First-principles data

Q: What does r²SCAN on r²SCAN+rVV10 geometries give for a surface Mo atom (bonded to 10 Mo, and to C and Al of the adsorbate; 0.1 Å above the adsorbate-free surface's top heavy atom; one of 3 alike) beside intact adsorbed AlMe3 on bare Mo(110) surface (coverage 0.89 per nm²) (remark: at best metastable, as a reacted form is lower)?
A: The net Bader charge of the molybdenum atom in the ground state is 0.03 e and the Bader charge of Mo with the core hole (hole charge included) is -0.42 e.